Crystal  Case  Theory  Remark  Result
surface reaction CH₃CH₂OH_ads → CH₃CHOH_ads + H_ads on Mo(110) with 10.7 × 10¹⁴ cm⁻² of preadsorbed F  1.12 nm² cell  rev-vdW-DF2  the layer has a lower arrangement that the search missed; the barrier may be too high, as the path starts above the reactants' lowest state; the layer rearranges into a higher form than its reference, and a lower one may exist  C-H separation at the saddle point for the dissociating bond 1.59 Å; imaginary frequency of the transition state (magnitude, rigid slab) 889 cm-1; net charge on the adsorbate at the saddle point (Bader partitioning) -0.26 e; ZPVE correction to the forward barrier height -0.20 eV
amorphous SiO₂ surface with an OH density of 4.1 nm⁻²  tetrakis(dimethylamido)hafnium adsorbed on a full inhibitor layer of 1,3-dimethylimidazol-2-ylidene (bound by IMe + H* → C5H9N2*; 0.7 per nm²), 1.45 nm² cell  transition-state theory on r2SCAN+rVV10  not checked against measurements; one patch of a glass that a learned potential made; the slab has a lower form; with estimated vibrations  Arrhenius E_des for intact molecular desorption at 250 °C 1.30 eV; log10(ν_des / s⁻¹) for desorption of the intact molecule at 250 °C 22.3; lg(k_des/s⁻¹), molecular desorption, T = 150 °C 6.8; lg(k_des/s⁻¹), molecular desorption, T = 250 °C 9.8; lg(k_des/s⁻¹), molecular desorption, T = 350 °C 11.8
m-phase Hf₀.₅Zr₀.₅O₂ (P21/c) with a silicon content of 6.25% of all cations  clamped to the polar phase's (111) plane at -3% biaxial strain, in its own lowest orientation, one quasi-random Hf15Zr15Si2O64 cell  DFT-PBEsol  not checked against measurements; the monoclinic phase is strongly distorted  smallest of the three pseudocubic lattice parameters 5.003 Å; intermediate pseudocubic lattice constant 5.125 Å; long-axis lattice parameter of the pseudocubic cell 5.334 Å
Si(100)-(2×1), with one H on each dimer atom  etch step (*Si)2(*SiH)SiH + H2O(g) → (*Si)(*SiH)SiH(OH) + *SiH (H2O breaking the Si-Si back bond), 1.18 nm² cell  r2SCAN+rVV10  this method missed its lab check on barriers  activation barrier relative to the adsorbed state 1.57 eV; TS energy relative to separated reactants 1.32 eV; reverse activation barrier, Ea,rev 1.38 eV; overall activation energy, taken as the largest climb from any state to a later one 1.57 eV
amorphous InGaZnO₄ cooled from the melt at 3 K/ps  O atom (bonded to 2 In, 1 Ga and 1 Zn; 3.60 Å from the defect) at an O vacancy (charge 0; the missing O was bonded to 3 In and 1 Zn; nearest metals Zn at 1.7 Å, In at 1.8 Å, In at 2.6 Å, In at 3.1 Å and In at 3.3 Å)  DFT-r2SCAN  not checked against measurements; a learned potential made the glass; with the core hole its sign may differ  ΔEB(O 1s, initial state) with respect to the pristine-film O average -0.13 eV; initial-state chemical shift of the O 1s XPS binding energy from the same atom's defect-free value -0.19 eV
hydroxylated α-Al2O3(0001), with 15.3 bridging OH per nm²  band of the bend of CH bonded to two C (the 6th highest in wavenumber of 7 such; one mode per cell) at the reacting site after the step O-H* + Hf(MeCp)2Me(OMe) → O-Hf(MeCp)2(OMe)* + CH4, 1.4 nm² cell  rev-vdW-DF2  not checked against measurements; the product may have lower forms  absolute IR intensity A per cell (E-field perpendicular to the surface) 0.4 km/mol
amorphous Si₃N₄, surface groups: 4.3 NH₂/nm² + 4.3 NH/nm²  tricarbonyl(trimethylenemethane)ruthenium adsorbed on a full inhibitor layer of dichlorodimethylsilane (bound by SiMe2Cl2 + H* → SiC2H6Cl* + HCl; 2.6 per nm²), less one molecule per cell,, 1.16 nm² cell  r2SCAN+rVV10  not checked against measurements; one patch of a glass that a learned potential made; the slab has a lower form  adsorption energy of the intact molecule, negative when bound -0.59 eV
GaN (wurtzite), Y content 16.7% of cation sites  (0001) film at -1% biaxial strain, one quasi-random Ga40Y8N48 cell, lowest unconstrained path found for polarization reversal in 48 formula units  DFT-r2SCAN  not checked against measurements  activation barrier for ferroelectric switching 91.8 meV per formula unit